Q: What does HSE06+D3 give for LaCu₂AlTe₄ (#121)?
A: The calculated E_gap is 0.33 eV.

Task: estimate the r2SCAN+rVV10 result for LaO(O2) (C2/m).
Answer: ε(0) 21.2

Task: estimate the PBEsol result for the (11-21) surface of TaIrB2 (P-6m2).
Answer: work function φ 4.33 eV

Q: What does r²SCAN give for PdPtGa₂ (#164)?
A: The calculated E_gap is 0.00 eV.

Q: What does r²SCAN give for EuTa₂WS₆ (#38)?
A: The D_calc is 7.04 g/cm³, the energy above the convex hull of competing phases is 8 meV/atom and the E_coh is 5.79 eV per atom.

Q: What does r2SCAN+U give for FeAu₂CrO₄ (#166)?
A: The formation energy from the elements is -1.33 eV per atom.

Task: estimate the r²SCAN result for the (12-32) surface of Si13C14P (R3).
Answer: surface formation energy 3.58 J/m^2

Task: estimate the Boltzmann equation in the hybrid HSE06 result for zircon-type yttrium arsenate (#141) (temperature: 300).
Answer: average lattice thermal conductivity at room temperature from the Boltzmann transport equation (HSE06) 12.41 W m⁻¹ K⁻¹, phonon thermal conductivity κ_ph in the direction where it is lowest, from the Boltzmann equation with HSE06 at room temperature 10.25 W m⁻¹ K⁻¹, ratio of maximum to minimum directional lattice thermal conductivity at room temperature from the Boltzmann transport equation with HSE06 1.63, average phonon broadening relative to mode frequency at room temperature from the BTE with the HSE06 hybrid functional 1.23 % and coherence fraction κ_C/κ_L at room temperature (HSE06, BTE) 3.40 %

Task: estimate the r2SCAN+rVV10 result for Ba₃CaTe₂S₃ (#176).
Answer: D_calc 4.79 g/cm³, energy above the convex hull of competing phases 63 meV/atom and E_coh 4.62 eV per atom

Task: estimate the r²SCAN result for Ca₆La₆ScGa₆Al₆Hf₆SbO₄₈(001) surface (#1).
Answer: surface formation energy 1.38 J/m^2

Q: What does r²SCAN give for Pd₃Au₂Cd (#164)?
A: The intraband plasma energy at the r2SCAN level is 5.39 eV, the r2SCAN resistivity of a square wire of width 8 nm at room temperature is 10.5 uOhm cm, the phonon-limited resistivity at 77 K from the Ziman formula (r2SCAN) is 0.79 uOhm cm, the Drude scattering time τ at room temperature is 44.1 fs, the phonon-limited temperature coefficient of resistivity α (r2SCAN, 300 K) is 0.345 % per K and the resistivity anisotropy ρ_max/ρ_min (r2SCAN) is 1.07.

Task: estimate the r2SCANh result for MoBO₃ (#167).
Answer: atomic volume 10.0 Å3/atom